Computed values

crystal, space group, case, functional, remark, result
beta-tin, -, -2.4% uniaxial strain along [100], TPSS, doubtful, total energy per atom referenced to zero strain -1.556 meV atom⁻¹
orthorhombic MgRhZn, "Amm2, no. 38", +1% biaxial strain in the (100) plane, PET-OMAD-S (machine-learned potential), -, total energy per atom referenced to zero strain 2.004 meV atom⁻¹; average in-plane stress (tensile positive) 2.186 GPa
rock-salt titanium carbide, "Fm3̄m, no. 225", +1% uniaxial strain along [110], MEAM (force field), -, total energy per atom referenced to zero strain 1.175 meV atom⁻¹; tension-positive uniaxial stress 3.457 GPa
Ga4TeSeS2, Cm, "+2% biaxial strain in the (100) plane, other dimensions held", vdW-DF-C09, -, total energy per atom referenced to zero strain 6.634 meV atom⁻¹; average in-plane stress (tensile positive) 2.043 GPa
orthorhombic Al₂PSb, "Pmc2₁, no. 26", -1.2% uniaxial strain along [001], DFT-LDA, -, total energy per atom referenced to zero strain 1.400 meV atom⁻¹; tension-positive uniaxial stress -1.534 GPa
trigonal W₄S₃Se₅, "P3m1, no. 156", +2.4% biaxial strain in the (0001) plane, r2SCAN+D3(BJ), -, total energy per atom referenced to zero strain 17.84 meV atom⁻¹; average in-plane stress (tensile positive) 5.876 GPa
rhombohedral InGa₃P₂Sb₂, "R3m, no. 160", +3% shear strain between [11-20] and [1-100], SOGGA, -, total energy per atom referenced to zero strain 2.434 meV atom⁻¹; shear stress σ_s 1.022 GPa
zinc-blende indium phosphide, "F4̄3m, no. 216", -2% biaxial strain in the (110) plane, GFN1-xTB (tight binding), -, total energy per atom referenced to zero strain 7.459 meV atom⁻¹; average in-plane stress (tensile positive) -2.254 GPa
rhombohedral Cs₃Rb₂CuSb₂, "R3̄m, no. 166", +4.5% shear strain between [0001] and [11-20], rev-vdW-DF2, -, total energy per atom referenced to zero strain 1.181 meV atom⁻¹; shear stress σ_s 0.197 GPa
orthorhombic CN, "Pnnm, no. 58", -3% biaxial strain in the (010) plane, mBEEF, -, total energy per atom referenced to zero strain 39.37 meV atom⁻¹; average in-plane stress (tensile positive) -34.53 GPa
orthorhombic Cd₂HgZnSe₃S, "Pmm2, no. 25", +2.4% biaxial strain in the (001) plane, PET-MAD-S 1.6 (machine-learned potential), -, total energy per atom referenced to zero strain 4.332 meV atom⁻¹; average in-plane stress (tensile positive) 1.050 GPa
Sn2S3Se, P-1, -0.8% biaxial strain in the (100) plane, r2SCAN+D3(BJ)-ATM, -, total energy per atom referenced to zero strain 1.492 meV atom⁻¹; average in-plane stress (tensile positive) -1.244 GPa
delta-tungsten mononitride, "P6̄m2, no. 187", +1.8% shear strain between [1-100] and [11-20], PET-OMat-S (machine-learned potential), -, total energy per atom referenced to zero strain 2.491 meV atom⁻¹; shear stress σ_s 3.909 GPa
tetragonal In₂Al₂PAs₃, "P4̄m2, no. 115", "+2% biaxial strain in the (110) plane, other dimensions held", DFT (r2SCAN), -, total energy per atom referenced to zero strain 9.219 meV atom⁻¹; average in-plane stress (tensile positive) 2.842 GPa
hexagonal ZrAl₂ (zirconium dialuminide), "P6/mmm, no. 191", -1.5% uniaxial strain along [1-100], PET-MAD-S 1.6 (machine-learned potential), -, total energy per atom referenced to zero strain 1.980 meV atom⁻¹; tension-positive uniaxial stress -2.458 GPa
trigonal Cd₃Se₂Te, "P3m1, no. 156", -1.5% biaxial strain in the (0001) plane, WC, -, total energy per atom referenced to zero strain 3.136 meV atom⁻¹; average in-plane stress (tensile positive) -1.168 GPa
monoclinic In₂BiSbS₂, "Cm, no. 8", "-3% uniaxial strain along [010], other dimensions held", SevenNet-0+D3(BJ) (machine-learned potential), -, total energy per atom referenced to zero strain 2.466 meV atom⁻¹; tension-positive uniaxial stress -1.034 GPa
monoclinic K₂Ag₂ThS₄, "C2/m, no. 12", +1.6% uniaxial strain along [100], SevenNet-0 (machine-learned potential), -, total energy per atom referenced to zero strain 1.045 meV atom⁻¹; tension-positive uniaxial stress 0.812 GPa
FrRb2TaO4, I-42m, "+2% biaxial strain in the (001) plane, other dimensions held", PET-MAD-S 1.6 (machine-learned potential), -, total energy per atom referenced to zero strain 4.726 meV atom⁻¹; average in-plane stress (tensile positive) 1.514 GPa
tetragonal SnGeSi₆, "P4̄2m, no. 111", +2.4% biaxial strain in the (001) plane, DFT (PBEsol), -, total energy per atom referenced to zero strain 10.60 meV atom⁻¹; average in-plane stress (tensile positive) 3.168 GPa
hexagonal Al₂InP₃, "P6₃22, no. 182", -3.6% biaxial strain in the (10-10) plane, PET-OMAD-S (machine-learned potential), -, total energy per atom referenced to zero strain 21.92 meV atom⁻¹; average in-plane stress (tensile positive) -5.899 GPa
InGaAlAs3, P3m1, "+3% uniaxial strain along [0001], other dimensions held", DFT (PBEsol), -, total energy per atom referenced to zero strain 8.398 meV atom⁻¹; tension-positive uniaxial stress 3.554 GPa
Na2PbCdCl6, R3, +1.5% uniaxial strain along [1-100], SevenNet-l3i5 (machine-learned potential), -, total energy per atom referenced to zero strain 0.397 meV atom⁻¹; tension-positive uniaxial stress 0.305 GPa
rhombohedral Sb₂S₂Te, "R3̄m, no. 166", -1.5% biaxial strain in the (0001) plane, rev-vdW-DF2, -, total energy per atom referenced to zero strain 3.625 meV atom⁻¹; average in-plane stress (tensile positive) -1.362 GPa